Calculated properties

We ran DFT-r2SCAN on a (110) slab of hafnium molybdenum silicide HfMoSi (space group Pnma) and found that its surface energy σ is 2.63 J m⁻².
When the cubic Laves phase ThMg2(100) surface is calculated with DFT-r2SCAN, the surface energy σ is 1.11 J m⁻².
When the (02-21) surface of Y2TeSe (space group R3m) is calculated with DFT-r2SCAN, the surface energy σ is 0.92 J m⁻².
When a (1-22) slab of Pd-Ag-Au compound Pd2Ag5Au2 (space group P-1) is calculated with DFT-r2SCAN, the surface energy σ is 1.02 J m⁻².
When the CaSbS2Br(001) surface (space group C2/m) is calculated with r2SCAN+rVV10, the surface energy σ is 0.30 J m⁻².
We ran DFT-r2SCAN on the (01-12) surface of Fe2Ni (space group P-3m1) and found that its surface energy σ is 2.33 J m⁻².
When the (101) surface of Ta2Cr2C3 (space group C2/m) is calculated with DFT-r2SCAN, the surface energy σ is 2.03 J m⁻².
When a (100) slab of barium silver oxide BaAg2O2 (space group I41/amd) is calculated with DFT-r2SCAN, the surface energy σ is 0.56 J m⁻².
When the (111) surface of K2Se3 (space group Cmc21) is calculated with DFT-r2SCAN, the surface energy σ is 0.22 J m⁻².
When a (001) slab of Ti-Mn-Pt compound TiMnPt2 (space group P4/mmm) is calculated with DFT-r2SCAN, the surface energy σ is 1.82 J m⁻².
We ran DFT-r2SCAN on the spinel CdCr2S4(100) surface (remark: may be polar) and found that its surface energy σ is 0.93 J m⁻².
We ran DFT-r2SCAN on a (010) slab of Zr-Rh-Ga compound Zr2Rh5Ga (space group Pbam) and found that its surface energy σ is 2.29 J m⁻².
When a (100) slab of magnesium manganese telluride Mg3MnTe4 (space group P-4m2) is calculated with DFT-r2SCAN, the surface energy σ is 0.39 J m⁻².
When the Rb2Pb(SeO3)2(0001) surface (space group R-3m) is calculated with r2SCAN+rVV10, the surface energy σ is 0.30 J m⁻².
We ran DFT-r2SCAN on the (121) surface of ScAlO3 perovskite (space group Pnma) and found that its surface energy σ is 1.67 J m⁻².
When the chalcopyrite MgGeAs2(103) surface is calculated with r2SCAN+rVV10, the surface energy σ is 0.86 J m⁻².
We ran DFT-r2SCAN on the (11-2) surface of alpha-LiAlH4 (space group P21/c) and found that its surface energy σ is 0.20 J m⁻².
We ran DFT-r2SCAN on the orthorhombic SiS2(100) surface and found that its surface energy σ is 0.03 J m⁻².
We ran DFT-r2SCAN on a (0001) slab of copper technetium iodide Cu2TcI6 (space group R-3) and found that its surface energy σ is 0.04 J m⁻².
When the Bi2GeO5(311) surface (space group Cmc21) is calculated with r2SCAN+rVV10, the surface energy σ is 0.96 J m⁻².
We ran DFT-r2SCAN on the (11-1) surface of Rh4InAs3 (space group Pm) and found that its surface energy σ is 1.33 J m⁻².
When a (111) slab of molybdenum zinc silicide Mo6ZnSi (space group Pm-3) is calculated with DFT-r2SCAN, the surface energy σ is 3.08 J m⁻².
When the (110) surface of HgBiAs (space group C2/m) is calculated with r2SCAN+rVV10, the surface energy σ is 0.49 J m⁻².
We ran r2SCAN+rVV10 on a (010) slab of barium yttrium copper telluride BaYCuTe3 (space group Cmcm) and found that its surface energy σ is 0.61 J m⁻².